Calculated properties

Within HSE06 on r²SCAN geometries, a Zn atom (bonded to 4 O; 2.77 Å from the defect) at an O vacancy holding two H (charge +2; as one H on metal and a hydroxyl; the missing O was bonded to 4 Zn; nearest metals Zn at 1.9 Å, Zn at 2.0 Å, Zn at 2.2 Å, Zn at 2.4 Å and Zn at 2.7 Å) in a-InZnO (In:Zn = 1:5) (remark: such values missed their lab check; a learned potential made the glass) is found to have a C_Q(⁶⁷Zn) of 21.3 MHz.
Within DFT (r2SCAN), a Zn atom (bonded to 4 O; 3.69 Å from the defect) at interstitial H (charge -1; as H on metal; nearest metals Zn at 1.6 Å, Zn at 1.7 Å, Zn at 2.4 Å, Zn at 2.4 Å and Zn at 3.0 Å) in amorphous Ga-Zn oxide (Ga:Zn = 1:5) (remark: such values missed their lab check; a learned potential made the glass; usually not the lowest form at this charge; the sign means little, as η is near 1) is found to have a C_Q(⁶⁷Zn) of 17.2 MHz and an electric-field-gradient (EFG) asymmetry η of 1.
A Zn atom (bonded to 4 O at 1.91 to 2.00 Å) in a-GaZnO (Ga:Zn = 1:2) (quenched, defect-free, sample ID 3) was studied in HSE06 on r²SCAN geometries (remark: such values missed their lab check; a learned potential made the glass), where its C_Q(⁶⁷Zn) equals 15.2 MHz.
Within LAK on r²SCAN geometries, a Zn atom (bonded to 4 O; 2.24 Å from the defect) at an O vacancy (charge +2; the missing O was bonded to 1 Ga and 3 Zn; nearest metals Zn at 2.2 Å, Ga at 2.2 Å, Zn at 2.2 Å, Zn at 2.6 Å and Ga at 3.2 Å) in In-Ga-Zn oxide (amorphous, 2:1:3 metal atomic ratio) (remark: such values missed their lab check; a learned potential made the glass; includes a lasting rearrangement of the glass) is found to have a C_Q(⁶⁷Zn) of 48.7 MHz.
Within LAK on r²SCAN geometries, a Zn atom (with a share of the trapped electrons; neighbours O at 1.98 and 2.07 Å; H at 1.69 Å; nearest metal Ga at 2.58 Å; 1.67 Å from the defect) at an O vacancy with one H 2.9 Å away (charge -1; as H on metal; the missing O was bonded to 1 Ga and 3 Zn; the metals nearest to the vacant site are Zn at 1.7 Å, Ga at 1.7 Å, Zn at 1.7 Å, Zn at 2.6 Å and Zn at 2.9 Å) in In-Ga-Zn oxide (amorphous, 1:3:6 metal atomic ratio) (remark: such values missed their lab check; a learned potential made the glass; metals trap two of the electrons, and in HSE06 such forms are almost never as stable as charge +1) is found to have a C_Q(⁶⁷Zn) of 16.6 MHz and an electric-field-gradient (EFG) asymmetry η of 0.68.
A Zn atom (bonded to 4 O at 1.92 to 2.10 Å) in In-Ga-Zn oxide (amorphous, 1:1:4 metal atomic ratio) (quenched, defect-free, sample ID 5) was studied in DFT (r2SCAN) (remark: such values missed their lab check; a learned potential made the glass), where its C_Q(⁶⁷Zn) equals 23.0 MHz and its electric-field-gradient (EFG) asymmetry η equals 0.23.
A Zn atom (neighbours O at 1.98, 2.00 and 2.03 Å; H at 1.59 Å; nearest metal Zn at 2.92 Å; 1.59 Å from the defect) at an O vacancy holding one H (charge -1; as H on metal; the missing O was bonded to 1 In and 3 Zn; nearest metals In at 1.7 Å, Zn at 1.9 Å, Zn at 2.0 Å, Zn at 2.2 Å and Zn at 3.1 Å) in a-InZnO (In:Zn = 1:3) was studied in DFT (r2SCAN) (remark: such values missed their lab check; a learned potential made the glass; it may ionize in a larger cell; metals trap two of the electrons, and in HSE06 such forms are almost never as stable as charge +1; the sign means little, as η is near 1), where its C_Q(⁶⁷Zn) equals 16.5 MHz and its electric-field-gradient (EFG) asymmetry η equals 0.94.
A Zn atom (bonded to 4 O; 3.29 Å from the defect) at an O vacancy (charge 0; the missing O was bonded to 3 In; nearest metals In at 2.0 Å, In at 2.3 Å, In at 2.6 Å, Zn at 3.2 Å and Zn at 3.3 Å) in amorphous In-Zn oxide (In:Zn = 1:1) was studied in DFT (r2SCAN) (remark: such values missed their lab check; a learned potential made the glass; it may ionize in a larger cell; the sign means little, as η is near 1), where its C_Q(⁶⁷Zn) equals 26.9 MHz and its electric-field-gradient (EFG) asymmetry η equals 0.97.
A Zn atom (bonded to 4 O; 3.97 Å from the defect) at an O vacancy (charge 0; the missing O was bonded to 1 Ga and 2 Zn; nearest metals Ga at 1.5 Å, Zn at 1.6 Å, Zn at 1.7 Å, Zn at 3.5 Å and Zn at 3.6 Å) in a-GaZnO (Ga:Zn = 1:1) was studied in LAK on r²SCAN geometries (remark: such values missed their lab check; a learned potential made the glass), where its C_Q(⁶⁷Zn) equals -16.6 MHz.
A Zn atom (bonded to 4 O; 2.91 Å from the defect) at interstitial H (charge -1; as H on metal; nearest metals In at 1.9 Å, In at 2.0 Å, Zn at 2.9 Å, In at 3.1 Å and In at 3.1 Å) in a-InZnO (In:Zn = 2:1) was studied in HSE06 on r²SCAN geometries (remark: such values missed their lab check; a learned potential made the glass; usually not the lowest form at this charge; the sign means little, as η is near 1), where its C_Q(⁶⁷Zn) equals 21.0 MHz.
A Zn atom (neighbours O at 1.95, 1.97 and 2.04 Å; H at 1.71 Å; nearest metal Zn at 2.89 Å; 1.71 Å from the defect) at an O vacancy holding one H (charge -1; as H on metal; the missing O was bonded to 2 In and 2 Zn; nearest metals Zn at 1.9 Å, In at 2.1 Å, In at 2.3 Å, Zn at 2.7 Å and Zn at 3.2 Å) in a-InZnO (In:Zn = 1:2) was studied in LAK on r²SCAN geometries (remark: such values missed their lab check; a learned potential made the glass; it may ionize in a larger cell; metals trap two of the electrons, and in HSE06 such forms are almost never as stable as charge +1), where its C_Q(⁶⁷Zn) equals 23.7 MHz and its electric-field-gradient (EFG) asymmetry η equals 0.60.
Within DFT (r2SCAN), a Zn atom (bonded to 4 O and 1 H; to 4 O without the defect; 1.84 Å from the defect) at an O vacancy with one H 3.4 Å away (charge -1; as H on metal; the missing O was bonded to 2 Ga and 2 Zn; the metals nearest to the vacant site are Zn at 1.3 Å, Zn at 1.6 Å, Ga at 2.3 Å, In at 2.8 Å and Ga at 3.2 Å) in amorphous phase of InGaZnO4 (3 K/ps quench) (remark: such values missed their lab check; a learned potential made the glass; it may ionize in a larger cell; metals trap two of the electrons, and in HSE06 such forms are almost never as stable as charge +1) is found to have a C_Q(⁶⁷Zn) of -10.1 MHz and an electric-field-gradient (EFG) asymmetry η of 0.50.